transition-state theory on HSE06-D3(BJ)//r²SCAN+rVV10 with a ωB97M-V cluster correction run on α-cristobalite SiO2(101) with 4.9 single silanols per nm², reaction O-SiI3* + NH3 → O-SiI2(NH2)* + HI (co-reactant's ligand exchange; following O-H* + SiI4 → O-SiI3* + HI; the grafted Si is bonded to one O of the surface), 1.63 nm² cell (remark: r2SCAN+rVV10 missed its lab check on barriers) finished: lg(k/s⁻¹) for passage over the barrier from the adsorbed state at 300 °C = 9.4, lg(k/s⁻¹) for passage over the barrier from the adsorbed state at 400 °C = 10.1
transition-state theory on HSE06-D3(BJ)//r²SCAN+rVV10 run on β-Si3N4(0001) surface with 6.0 NH2/nm² and 6.0 NH/nm², reaction N-H* + Sb(OEt)3 → N-Sb(OEt)2* + EtOH (first ligand exchange), slab model with a 1.50 nm² lateral cell (remark: r2SCAN+rVV10 missed its lab check on barriers) finished: common logarithm of the rate constant in s⁻¹ for the adsorbed reactant to cross the barrier at 100 °C = 1.1, common logarithm of the rate constant in s⁻¹ for the adsorbed reactant to cross the barrier at 200 °C = 3.5, common logarithm of the rate constant in s⁻¹ for the adsorbed reactant to cross the barrier at 300 °C = 5.1, common logarithm of the rate constant in s⁻¹ for the adsorbed reactant to cross the barrier at 400 °C = 6.2
transition-state theory on HSE06-D3(BJ)//r²SCAN+rVV10 with a ωB97M-V cluster correction run on Si(110) (rest of the surface covered with H), reaction I* + H* → HI(g) (recombinative desorption) at two bonded surface atoms (Si-I and Ge-H), simulation box cross-sectional area: 1.25 nm2 (remark: r2SCAN+rVV10 missed its lab check on barriers; the products lie above the transition state; the saddle may be that of another motion) finished: base-10 logarithm of the rate constant in s⁻¹ for crossing the activation barrier at 400 °C = -6.5, base-10 logarithm of the rate constant in s⁻¹ for crossing the activation barrier at 600 °C = -2.0, base-10 logarithm of the rate constant in s⁻¹ for crossing the activation barrier at 800 °C = 0.9, base-10 logarithm of the rate constant in s⁻¹ for crossing the activation barrier at 1000 °C = 2.9
transition-state theory on r²SCAN+rVV10 run on clean Ge(111)-2×2 with adatoms, reaction Si(SiH3)4(g) → Si(SiH3)3* + SiH3* (dissociative adsorption; Si(SiH3)3 goes to the Ge adatom and SiH3 to the Ge rest atom) at an adatom and the nearest rest atom (bare Ge and bare Ge), 1.66 nm² cell (remark: this method missed its lab check on barriers) finished: common logarithm of the rate constant in s⁻¹ for the adsorbed reactant to cross the barrier at 300 °C = 7.1, common logarithm of the rate constant in s⁻¹ for the adsorbed reactant to cross the barrier at 400 °C = 7.7, common logarithm of the rate constant in s⁻¹ for the adsorbed reactant to cross the barrier at 500 °C = 8.2